- C₁₂H₈Cl₂O₉Pb₂S₂ (space group P-1): r²SCAN+rVV10 mean Bader basin volume (Pb) 22.6 Å³, mean Bader basin volume (H) 5.2 Å³, mean Bader basin volume (C) 10.3 Å³, mean Bader basin volume (O) 15.3 Å³, mean Bader basin volume (S) 5.1 Å³, mean Bader basin volume (Cl) 31.1 Å³
- Pb₂US₄ (space group Pbam): r²SCAN+rVV10 mean Bader basin volume (Pb) 25.0 Å³, mean Bader basin volume (U) 19.9 Å³, mean Bader basin volume (S) 28.9 Å³
- SrIr₃Ge₇ (space group R-3c): r2SCAN mean Bader basin volume (Sr) 16.0 Å³, mean Bader basin volume (Ir) 21.1 Å³, mean Bader basin volume (Ge) 15.8 Å³
- fcc Sc: r2SCAN mean Bader basin volume (Sc) 23.3 Å³
- Zr₃Se (space group Pnma): r2SCAN mean Bader basin volume (Zr) 19.9 Å³, mean Bader basin volume (Se) 23.3 Å³
- Ag₅AuIn₂ (space group Pbam): r2SCAN mean Bader basin volume (Ag) 18.0 Å³, mean Bader basin volume (Au) 21.5 Å³, mean Bader basin volume (In) 17.8 Å³
- NiPd2Zn4 (space group I4/mmm): r2SCAN mean Bader basin volume (Ni) 13.6 Å³, mean Bader basin volume (Pd) 16.8 Å³, mean Bader basin volume (Zn) 13.2 Å³
- CsSmTiS₄ (space group P2₁/m): r²SCAN+rVV10 mean Bader basin volume (Cs) 38.9 Å³, mean Bader basin volume (Sm) 18.2 Å³, mean Bader basin volume (Ti) 9.8 Å³, mean Bader basin volume (S) 32.8 Å³
- Ag2NiF8 (space group P21/c): r²SCAN+U mean Bader basin volume (Ag) 14.1 Å³, mean Bader basin volume (Ni) 8.6 Å³, mean Bader basin volume (F) 13.5 Å³
- Cs2RbAu3 (space group P4/mmm): r2SCAN mean Bader basin volume (Cs) 35.8 Å³, mean Bader basin volume (Rb) 27.1 Å³, mean Bader basin volume (Au) 41.9 Å³
- Hf₄Ti₂C₃P₃ (space group C2/c): r2SCAN mean Bader basin volume (Hf) 12.0 Å³, mean Bader basin volume (Ti) 9.1 Å³, mean Bader basin volume (C) 14.6 Å³, mean Bader basin volume (P) 20.8 Å³
- VSb₂ (space group Fddd): r2SCAN mean Bader basin volume (V) 12.1 Å³, mean Bader basin volume (Sb) 25.2 Å³